HSE06 run on Be3HgZn3Se7 (R3m) finished: computed minimum vertical band gap = 1.823 eV